First-principles data

r2SCAN+rVV10 run on vertical stack of monolayer MoS2 (top) and polar monolayer CuGaP2Se6 (bottom), 2×2 on 1×1 cells, the polar layer strained to fit (remark: not checked against measurements) finished: biaxial lattice strain on CuGaP2Se6 = 0.40 %, magnitude of the electrostatic potential step across a lone CuGaP2Se6 layer on this lattice = 0.358 V, biaxial lattice strain on MoS2 = 0.00 %